First-principles data

| Formula | Symmetry | Theory | Result |
|---|---|---|---|
| RbF3 | P212121 | r²SCAN shifted to the HSE06 gap | long-wavelength index of refraction 1.72; optical dielectric constant 2.95; n(589 nm) 1.80; Δn (long-wavelength limit) 0.356; optical birefringence at 589 nm 0.422; reciprocal dispersive power 12 |
| RuBi12O20 | I23 | r²SCAN shifted to the HSE06 gap+SOC | long-wavelength index of refraction 2.49; optical dielectric constant 6.20; n(589 nm) 2.78; lowest photon energy with direct absorption coefficient α_dir ≥ 1 μm⁻¹ 1.83 eV; theoretical absorption threshold measured from the band-gap energy 0.01 eV; lowest photon energy with direct absorption coefficient α_dir ≥ 10 μm⁻¹ 2.05 eV |